Computed values

With r2SCAN + T-matrix and Boltzmann transport, we obtain for Zr on C's site in 4H-SiC [P63mc] (4H polytype, quasi-cubic (k) C site, charge +1, 1 unpaired electron, Zr relaxed off the site, no free-carrier scattering, averaged over directions) (remark: this method missed its lab check on dopants that give free carriers; the defect's scattering is probably a little low; leaves out scattering by the defect's spin or reorientation) a κ$_L$ at room temperature with 1 × 10¹⁷ defects/cm³ of 425 W m-1 K-1, a phonon thermal conductivity at room temperature and a defect density of 1 × 10¹⁸ cm⁻³ of 395 W m-1 K-1, a lattice heat conductivity for 1 × 10¹⁹ defects per cubic centimeter at room temperature of 283 W m-1 K-1 and a lattice thermal conductivity κ$_L$ (300 K, 1e20 defects/cm³) of 134 W m-1 K-1. With HSE06 (partly with r2SCAN force constants) + T-matrix and Boltzmann transport, we obtain for Na on Zn's site in wurtzite ZnO [P63mc] (charge -1, no free-carrier scattering, 1e20 defects/cm³, averaged over directions) (remark: the same calculation in r2SCAN missed its lab check on dopants that give free carriers) a phonon thermal conductivity at room temperature with the defect's mass mismatch but unchanged force constants of 49.6 W m-1 K-1.